First-principles data

| Formula | Space group | Theory | Remark | ΔH_f [eV per atom] |
|---|---|---|---|---|
| CaTiAsBr | Pmm2 | DFT (PBE) | doubtful: it includes the strain energy of another functional's geometry | -0.79 |